* tetragonal lead tin fluoride: r2SCAN+rVV10 magnetization M 0.00 Bohr magnetons per atom
* orthorhombic Ta3O7F in Cmm2, orthorhombic: HSE06+D3 computed Eg 3.92 eV
* monoclinic lithium tetrabromoaluminate in P2_1/m, monoclinic, window: 120 400: DFT-PBEsol phonon frequency ω of the strongest Raman-active mode with 120 < ω < 400 cm⁻¹ 203 cm⁻¹, differential Raman cross-section per unit volume of the most intense peak between 120 and 400 cm⁻¹ 223.5 10⁻⁹ per cm and steradian, total Raman efficiency S_tot in the 120–400 cm⁻¹ window without LO lines 285.9 10⁻⁹ per cm and steradian, contribution of the strongest Raman mode between 120 and 400 cm⁻¹ to the total peak area above 50 cm⁻¹ (without longitudinal optical modes) 44 %, highest Γ-point phonon frequency without LO–TO splitting 414 cm⁻¹
* monoclinic Cs2SnH2Br4 in C2/m, monoclinic: DFT-r2SCAN computed minimum direct band gap 4.00 eV
* rhombohedral KScTe2 in R-3m, rhombohedral: r2SCAN+rVV10 average volume per atom 31.9 Å³/atom
* orthorhombic PbHfF6 in Cmme, orthorhombic: DFT-r2SCAN (remark: without LO-TO splitting) highest phonon wavenumber at q = 0 (without LO–TO splitting) 568 cm⁻¹
* Sc3Ga3Al2O12 in Ia-3d: DFT-HSE06 computed Eg 5.79 eV
* hexagonal Zr3IrTe3 in P6_3/m, hexagonal: a learned potential, quasi-harmonic to first order, on a structure that the potential relaxed and DFT didn't orientationally averaged coefficient of linear thermal expansion α at room temperature from a machine-learned interatomic potential 6.5 10⁻⁶/K, average coefficient of linear thermal expansion between 300 and 1000 K from a machine-learned interatomic potential 6.7 10⁻⁶/K, mean Grüneisen constant at room temperature using a machine-learned force field 0.64, thermal pressure coefficient αK_T at room temperature (MLIP) 0.89 MPa/K, a-axis CTE at room temperature (MLIP) 2.3 10⁻⁶/K, linear thermal expansion coefficient along the b axis at room temperature from a machine-learned potential 2.3 10⁻⁶/K
* hexagonal Pd2InSb in P-6m2, hexagonal: DFT-r2SCAN average volume per atom 20.2 Å³/atom
* tetragonal Nb2FeH2 in I4/mmm, tetragonal: DFT-r2SCAN r.m.s. velocity on the Fermi surface 3.43 10⁵ m/s
* rhombohedral AgPbO2 in R-3m, rhombohedral: DFT-r2SCAN magnetization M 0.00 Bohr magnetons per atom
* triclinic MoTe4Br in P-1, triclinic: r2SCAN+rVV10 lowest optical phonon frequency ω_opt(Γ) 27 cm⁻¹, highest zone-centre phonon wavenumber with the longitudinal-optical (LO) correction 280 cm⁻¹, mean infrared-active phonon frequency 72 cm⁻¹